{"compound": "C32H22O2", "space_group": "P2_1/c, monoclinic", "method": "rVV10", "remark": "doubtful: the cell isn't fully relaxed", "theoretical bandgap [eV]": 1.51}
{"compound": "Ba3SeO6", "space_group": "R-3, rhombohedral", "method": "SCAN+rVV10", "m_e* [m0]": 0.60}
{"compound": "Ga3B2As5", "space_group": "Imm2, orthorhombic", "method": "r2SCAN", "V/N [Å3/atom]": 18.8}
{"compound": "Fe5Pb", "space_group": "Cmmm", "method": "PBEsol", "formation enthalpy [eV atom⁻¹]": 0.32}
{"compound": "In2SnF6", "space_group": "Fm-3m, cubic", "method": "r2SCAN", "V/N [Å3/atom]": 17.9}
{"compound": "Fe4Pt", "space_group": "I4/m", "method": "MS2", "net magnetic moment μ [μB/atom]": 2.24}
{"compound": "SrB2PtO6", "space_group": "R-3, rhombohedral", "system": "(0001) in-plane biaxial strain of -3.6%", "method": "HSE06", "m_e* [m0]": 1.79}
{"compound": "LiCrO2", "space_group": "C2/m", "method": "r2SCAN", "theoretical bandgap [eV]": 2.64}